First-principles data

InCu7O4 (C2/m) / optB88-vdW / average electron effective mass: 0.27 m0